First-principles data

orthorhombic Ni₃PdCu (Cmcm) by HSE06 (remark: doubtful) → V/N 13 Å³/atom
Fe₂Pd₃Ni, (100) thin film, thickness ≈ 12 Å, indexed as {112} in the underlying tetragonal cell, Mn substituted for the outermost Fe by HSE06 → density of electronic states g(E) within roughly 0.2 eV on either side of the Fermi level 0.263 states/eV per atom, degree of spin polarisation around EF -30.17 %, maximum spin magnetic moment on a single atom 4.440 μ_B
CsK2Sb (Fm-3m), Rb substituting for Cs, 1 in 8 by PET-MAD-S 1.6 (machine-learned potential) → substitution energy E_sub 0.1 eV
hexagonal Y₃Ni₂CuAl₃ (P-62m) by PBEsol → single-crystal elastic constant C33 128.8 GPa, single-crystal elastic constant C44 65.38 GPa, isotropic Poisson ratio (VRH) 0.317, speed of sound (longitudinal, polycrystalline) 5.255 km/s, vt (polycrystal) 2.721 km/s, θD^el 346.9 K
tetragonal cadmium germanium nitride (I-42d) by PBEsol → V/N 13 Å³/atom
monoclinic RuPSe (P2₁/c), (010) surface, 11.8 Å thin film by r2SCAN+D3(BJ)-ATM → E_vac − E_VBM 4.9 eV
PbMn₂Br₆, Cl incorporated on the Br sublattice (ClBr) (next to 3 Mn) in a sheet, 1 in every 18 substituted by r2SCAN → electron affinity 3.7 eV
rhombohedral La₄ZnAl₂ (R-3m) by r2SCAN → cell length a 5.342 Å, lattice parameter c 25.89 Å, density 5.255 g/cm3, mean nearest-neighbor separation 3.239 Å, shortest interatomic distance 3.230 Å